Calculated properties

With r²SCAN molecular dynamics, we obtain for the recoil ejection of HfBr from the surface of surface of amorphous HfO2, initially bare, where 2.5 O per nm² are each replaced by 2 Br (E_kick = 20.29 eV away from the surface along its normal, on HfBr as a whole incl. bridging ligands, single run, 3 Hf-O, 3 Hf-Br and 1 Br-Hf anchoring bonds, Hf 1.62 Å below the topmost atom, 1.19 nm² cell, 0 K, fragment tracked as kicked atoms with attached ligands, dissociated ones removed) (remark: a learned potential made the glass) a Δz of the departing fragment at 132.77 fs of 3.53 Å, a Δz of the departing fragment at 168.73 fs of 4.03 Å, a Δz of the departing fragment at 207.73 fs of 4.52 Å and a Δz of the departing fragment at 249.72 fs of 5.00 Å.
Calculations on the recoil ejection of Si(CH3) from the surface of a-SiO2 surface with 4.1 Si-CH3 moieties per nm² (30.63 eV recoil of Si(CH3) as a whole along the outward surface normal, 3 Si-O bonds to the surface, Si 2.25 Å below the highest atom, 1.45 nm² cell, 0 K, single trajectory, departing fragment = kicked atoms plus any ligands still attached, minus any atoms that broke away) with r²SCAN molecular dynamics (remark: a learned potential made the glass) yield a Δz of the departing fragment at 42.14 fs of 3.51 Å.